Computed values

Within r²SCAN, a Ga atom (bonded to 4 O; 3.19 Å from the defect) at an O vacancy (charge +2; the missing O was bonded to 2 In, 1 Ga and 1 Zn; nearest metals Ga at 2.1 Å, In at 2.2 Å, In at 2.7 Å, Zn at 2.9 Å and Ga at 3.1 Å) in amorphous InGaZnO4 of low density (4.75 g/cm³) (remark: not checked against measurements; a learned potential made the glass; includes a lasting rearrangement of the glass; without the cell's charged background, about 0.2 eV higher per unit of positive charge; with the core hole its sign may differ) is found to have an initial-state Ga 1s binding-energy shift (relative to its element's mean in the defect-free film) of 0.40 eV and an initial-state Ga 1s binding-energy shift (relative to the same atom without the defect) of 0.38 eV.
A Ga atom (bonded to 4 O; 3.51 Å from the defect) at an O vacancy holding two H (charge +2; as one H on metal and a hydroxyl; the missing O was bonded to 2 In and 1 Ga; nearest metals Ga at 1.9 Å, In at 2.1 Å, In at 2.2 Å, Ga at 3.2 Å and Ga at 3.2 Å) in In-Ga-Zn oxide (amorphous, 1:3:2 metal atomic ratio) was studied in r²SCAN (remark: not checked against measurements; a learned potential made the glass; without the cell's charged background, about 0.2 eV higher per unit of positive charge; with the core hole its sign may differ), where its initial-state Ga 1s binding-energy shift (relative to its element's mean in the defect-free film) equals 0.16 eV and its initial-state Ga 1s binding-energy shift (relative to the same atom without the defect) equals 0.14 eV.
A Ga atom (bonded to 4 O; 2.75 Å from the defect) at interstitial H (charge -1; as a hydroxyl; nearest metals Zn at 2.5 Å, Ga at 2.8 Å, In at 2.8 Å, In at 3.0 Å and In at 3.0 Å) in In-Ga-Zn oxide (amorphous, 2:1:1 metal atomic ratio) was studied in r²SCAN (remark: not checked against measurements; a learned potential made the glass; it may ionize in a larger cell; metals trap two of the electrons, and in HSE06 such forms are almost never as stable as charge +1; without the cell's charged background, about 0.2 eV higher per unit of positive charge; with the core hole its sign may differ), where its initial-state Ga 1s binding-energy shift (relative to its element's mean in the defect-free film) equals 0.38 eV and its initial-state Ga 1s binding-energy shift (relative to the same atom without the defect) equals 0.13 eV.
Within r²SCAN, a Ga atom (bonded to 4 O; 3.77 Å from the defect) at an O vacancy holding one H (charge +1; as H on metal; the missing O was bonded to 3 In; nearest metals In at 2.1 Å, In at 2.2 Å, In at 2.6 Å, Zn at 3.3 Å and Zn at 3.5 Å) in In-Ga-Zn oxide (amorphous, 3:1:2 metal atomic ratio) (remark: not checked against measurements; a learned potential made the glass; without the cell's charged background, about 0.2 eV higher per unit of positive charge; with the core hole its sign may differ) is found to have an initial-state Ga 1s binding-energy shift (relative to its element's mean in the defect-free film) of -0.20 eV and an initial-state Ga 1s binding-energy shift (relative to the same atom without the defect) of -0.09 eV.